Computed values

PET-MAD-S 1.6 (machine-learned potential) predicts that InGa2AlSb4 in R3m, no. 160 (remark: without LO-TO splitting) has a maximum zone-center phonon frequency (no LO-TO splitting) of 317 cm⁻¹.

DFT-r2SCAN gives CsKSbH in P3m1, no. 156 (remark: without LO-TO splitting) a maximum zone-center phonon frequency (no LO-TO splitting) of 1702 cm⁻¹.